Simulation summary

Formula & Symmetry & Case & Theory & Remark & Result \\
\hline
alpha-Al₂O₃ & - & aluminum-site magnesium next to hydrogen at an interstitial site, charge 0, C1 symmetry, local vibrational mode: the highest of 3, mainly a stretch of O-H & PBEsol at r2SCAN's lattice & rough, as the stretch pulls hard on its neighbours & harmonic wavenumber 2779 cm-1 \\
pristine Cu(111) & - & surface Cu atom (bonded to 9 Cu, and to C of the adsorbate; 0.2 Å above the adsorbate-free surface's top heavy atom; one of 2 alike) beside intact adsorbed hexafluorobutadiene, adsorbate coverage of 1.14 per nm² & RPBE ΔSCF on r2SCAN+rVV10 geometries & its lab check passed, but had no case like this & core-level Cu 2p3/2 binding energy (from the Fermi level, calibrated to one measured line) 932.84 eV; core-level Cu 2p3/2 binding-energy shift (relative to the substrate's own line) 0.03 eV \\
monoclinic HfO2 & P21/c & W on Hf's site, net spin 2 μB at charge 0 and 3 μB at charge -1 & HISS & a lower electronic state was found; such values missed their lab check & vertical photoionization energy (electron release from charge -1) 2.56 eV \\
amorphous InGaZnO4 & - & O atom (bonded to 1 In and 2 Ga; 2.89 Å from the defect) at an O vacancy (charge +2; the missing O was bonded to 3 In and 1 Ga; nearest metals In at 2.2 Å, Ga at 2.2 Å, In at 2.4 Å, In at 2.9 Å and Zn at 3.5 Å) & LAK on r2SCAN geometries & such values missed their lab check; a learned potential made the glass & quadrupole coupling C_Q of ¹⁷O 6.21 MHz \\
cubic W & #229 & N atoms dispersed at random in the lattice interstices, 3.0 defects per 100 lattice sites, static lattice, directionally averaged & PBEsol + Kubo-Greenwood & not checked against measurements; spin-orbit coupling, which is left out, would probably raise it & residual resistivity 22.6 μΩ cm; residual resistivity per defect concentration 7.5 μΩ cm per % of sites \\
OsAl & Pm-3m & (111) top surface, current along [10-1], single crystal with fully diffuse surfaces & r2SCAN + a Boltzmann size-effect model & not checked against measurements; its bulk resistivity comes from a calculation that missed its lab check & square-wire resistivity at 295 K (5 nm wide) 17.7 μΩ cm; square-wire resistivity at 295 K (10 nm wide) 12.1 μΩ cm; square-wire resistivity at 295 K (20 nm wide) 9.19 μΩ cm \\
Cl replacing Ni at a (110) twin boundary in NiSi (MnP-type) & - & number of solute atoms per unit GB area = 2.94 nm⁻² & r2SCAN + Landauer transport & this method missed its lab check on pure metals' clean boundaries; the solute changed the boundary's structure & specific resistance added to the clean boundary's 0.79 fΩ m²; specific resistance 1.96 fΩ m²; mean electron reflection probability 54.2 %; Landauer conductance per area 0.2768 ×10¹⁵ S/m² \\
atom of fluorine adsorbed on the GaN(10-10) slab with a single OH bound to each uppermost Ga and a single H bound to each uppermost N & - & 1.01 adsorbates per nm² & r2SCAN+rVV10 & a bond of the surface opens & net Bader charge on the adsorbate -0.79 e; vacuum level shift on adsorption 0.21 eV; magnitude of the adsorbate's Hirshfeld spin moment 0.00 μB \\